{"compound": "O-deficient site (V_O) with added Cl close to the a-HfO₂/a-SiO₂ interface", "system": "5.5 Å into the amorphous HfO2 from interface 1", "method": "HSE06", "remark": "one site in one model; its depth differs with its charge", "total spin moment in charge state -1 [μB]": 0.00, "shortest bond length of the Cl atom, to Hf, charge state -1 [Å]": 2.689, "IAO charge of the Cl atom, charge state -1 [e]": -0.28}
{"compound": "an As vacancy near the interface of pseudomorphic In0.5Ga0.5P on GaAs(001)", "system": "4.9 Å into the GaAs from interface 1, at a site bonded to 4 Ga", "method": "HSE06", "remark": "one site in one model", "total spin moment in charge state 0 [μB]": 1, "d_min(Ga–Ga) across the vacancy, q = 0 [Å]": 2.88, "peak single-atom spin from Hirshfeld population analysis, on Ga, in the 0 charge state [μB]": 0.31}
{"compound": "N vacancy with added H near the interface of SiO₂ on the polar faces of GaN", "system": "5.9 Å into the GaN from interface 2, the N face, (000-1), of GaN against SiO2", "method": "HSE06", "remark": "one site in one model; the passivant doesn't stay bonded at the defect; its depth differs with its charge", "total spin moment in charge state +4 [μB]": 0.00, "shortest bond length of the H atom, to N, charge state +4 [Å]": 1.014, "IAO charge of the H atom, charge state +4 [e]": 0.27}
{"compound": "O vacancy with added H near the interface of Al₂O₃ on cation-terminated In₀.₅Ga₀.₅As(001)", "system": "0.1 Å into the In0.5Ga0.5As from interface 1, the upper cation-terminated (001) face of In0.5Ga0.5As against Al2O3", "method": "HSE06", "remark": "one site in one model; the passivant doesn't stay bonded at the defect", "total spin moment in charge state +1 [μB]": 0.00, "shortest bond length of the H atom, to O, charge state +1 [Å]": 0.966, "IAO charge of the H atom, charge state +1 [e]": 0.40}